Calculated properties

the reaction Rh(CH2CHCHCH2)(Cp)* + O* → Rh(CH2CHCHCH2)* + cyclo[CH(O)CHCHCHCH]* on Rh(211)
functional: optB88-vdW//rev-vdW-DF2
remark: the same calculation in rev-vdW-DF2 missed its lab check; the path may rise further; a much lower path may exist; only an estimate, as no saddle converged
E_TS − E_IS, with the reactants adsorbed separately as the initial state: 2.92 eV

reaction Ru(dmpd)2* + H* → Ru(dmpd)* + Hdmpd* on Ru(0001) precovered with 5.0 H per nm², 1.59 nm² cell, Hdmpd: 2,4-dimethyl-1,3-pentadiene, dmpd: 2,4-dimethylpentadienyl
functional: rev-vdW-DF2
remark: this method missed its lab check on clean surfaces' barriers; the search may have missed a lower arrangement of the layer; only an estimate, as no saddle converged
E_TS − E_IS, with the reactants adsorbed separately as the initial state: 0.68 eV

step in which adsorbed CC(O)CCHO and adsorbed O react to give adsorbed CC(O)CCO and adsorbed OH on Ir(100)
functional: optB88-vdW//rev-vdW-DF2
remark: the same calculation in rev-vdW-DF2 missed its lab check; a much lower path may exist
E_TS − E_IS, with the reactants adsorbed separately as the initial state: 1.40 eV

reaction RuO3(OH)* + H* → RuO3* + H2O* on the Al/Ru-terminated RuAl(110) surface
functional: r2SCAN+rVV10//rev-vdW-DF2
remark: the same calculation in rev-vdW-DF2 missed its lab check; the saddle is only one stage's, and another may be higher; DFT didn't follow the whole path; the slab's lower magnetic state isn't used
E_TS − E_IS, with the reactants adsorbed separately as the initial state: 1.29 eV

the reaction ZrF* + H* → Zr* + HF* on Al-terminated D023-ZrAl3(110)
functional: optB88-vdW//rev-vdW-DF2
remark: the same calculation in rev-vdW-DF2 missed its lab check; the saddle is only one stage's, and another may be higher; DFT didn't follow the whole path
E_TS − E_IS, with the reactants adsorbed separately as the initial state: 2.69 eV

reaction Al(CH3)2* + NiCl2* → Al(CH3)2Cl* + NiCl* on the Al-terminated Ni2Al3(10-11) surface
functional: r2SCAN+rVV10//rev-vdW-DF2
remark: the same calculation in rev-vdW-DF2 missed its lab check; the saddle is only one stage's, and another may be higher; DFT didn't follow the whole path
E_TS − E_IS, with the reactants adsorbed separately as the initial state: 0.22 eV

step in which adsorbed Pt(CH3)2(CO)2 and adsorbed H react to give adsorbed Pt(CH3)(CO)2 and adsorbed CH4 on Pt(111)
functional: rev-vdW-DF2
remark: this method missed its lab check
E_TS − E_IS, with the reactants adsorbed separately as the initial state: 0.83 eV

reaction of adsorbed TiF4 with adsorbed SiI3 to adsorbed TiF3 and adsorbed SiFI3 on Si/Ti-terminated C54-TiSi2(131) (axes a < b < c)
functional: RPBE//rev-vdW-DF2
remark: only an estimate, as no saddle converged
E_TS − E_IS, with the reactants adsorbed separately as the initial state: 1.76 eV

surface reaction Si2H6* + I* ⟶ SiH3SiH2* + HI* over Si-terminated NbSi2(10-12) with 5.2 nm⁻² of preadsorbed I, slab area 1.53 × 10⁻¹⁴ cm² per cell
functional: optB88-vdW//rev-vdW-DF2
remark: the same calculation in rev-vdW-DF2 missed its lab check on clean surfaces' barriers; the surface itself rearranges; an adsorbed state may be short-lived; the barrier may be too high, as the path starts above the reactants' lowest state; the layer rearranges into a higher form than its reference, and a lower one may exist
E_TS − E_IS, with the reactants adsorbed separately as the initial state: 3.48 eV

the reaction WF6* + AlH3* → WF5* + AlH3F* on W(110)
functional: optB88-vdW//rev-vdW-DF2
remark: the same calculation in rev-vdW-DF2 missed its lab check; an adsorbed state has a lower form, perhaps behind a barrier; the path may rise further; only an estimate, as no saddle converged
E_TS − E_IS, with the reactants adsorbed separately as the initial state: 0.21 eV

Hf(CH3)* + H* → Hf* + CH4* on Hf/N-terminated HfN(100)
functional: r2SCAN+rVV10//rev-vdW-DF2
remark: the same calculation in rev-vdW-DF2 missed its lab check; the saddle is only one stage's, and another may be higher; a lower minimum lies just before the saddle; DFT didn't follow the whole path
E_TS − E_IS, with the reactants adsorbed separately as the initial state: 1.37 eV

Ni(tmeda)Cl2(ads) + AlH3(ads) → Ni(tmeda)Cl(ads) + AlH3Cl(ads) on NiAl(100) with Al termination, tmeda: tetramethylethylenediamine
functional: RPBE//rev-vdW-DF2
E_TS − E_IS, with the reactants adsorbed separately as the initial state: 0.53 eV